DFT results

- C6H15NO2 (P-1): r2SCAN+rVV10 hole mass (at 3° from a) 2.4 m_e, hole mass (at 2° from [011]) 29 m_e
- MnCrF<sub>4</sub> (P2<sub>1</sub>/c): r2SCAN+U hole mass (at 12° from [101]) 6.2 m_e, hole mass (along b) 30 m_e, hole mass (at 16° from [10−1]) 33 m_e